Calculated properties

InMg3 in No. 221, cell parameters taken from Ag3In by GGA-PBEsol → density of states within about 0.2 eV of the Fermi level 0.348 states/eV per atom, mean Fermi velocity 9.941 10⁵ m/s, Drude plasma energy (mean over directions) 7.929 eV, resistivity times mean free path, ρλ (mean over directions) 8.806 10⁻¹⁶ Ω m²
FeVN2 in No. 115, ε_[100] = -3%, uniaxial by GGA-PBEsol → density of states within about 0.2 eV of the Fermi level 0.799 states/eV per atom, mean Fermi velocity 2.245 10⁵ m/s, spin polarisation near the Fermi level -2.62 %, largest spin moment on one atom 0.231 μB, energy relative to the unstrained cell 4.940 meV/atom, uniaxial stress, positive in tension -5.038 GPa
SnFe6As in No. 187 by revPBE → density of states within about 0.2 eV of the Fermi level 0.594 states/eV per atom, spin polarisation near the Fermi level -11.14 %, largest spin moment on one atom 2.427 μB
AlAg in No. 187 by GGA-PBEsol → density of states within about 0.2 eV of the Fermi level 0.242 states/eV per atom, mean Fermi velocity 9.586 10⁵ m/s